| compound | system | method | remark | lower limit of log10 of the uptake rate on Ru(0001) over that on SiO2 (150 °C) | upper limit of log10 of the uptake rate on Ru(0001) over that on SiO2 (150 °C) |
|---|---|---|---|---|---|
| pair of bare Ru(0001) and, as its reference, amorphous SiO₂ with 4.1 OH/nm² | initial uptake of (2,4-dimethylpentadienyl)(ethylcyclopentadienyl)ruthenium after the inhibitor aniline (100 Pa; a layer with a one-molecule gap in each cell wherever it stays), P_prec = 10 Pa | transition-state theory on rev-vdW-DF2//r2SCAN+rVV10 (no better than guessing on published processes) | this method missed its lab check on sticking probabilities; first steps on ideal surfaces, not a film's selectivity; one patch of a glass that a learned potential made; the limits are for a further step that takes 1 s or no time; the slab has a lower form; this approach missed its lab check on selectivity; uptake on Ru(0001) may be too high; uptake on SiO2 is rough | 0.1 | 9.6 |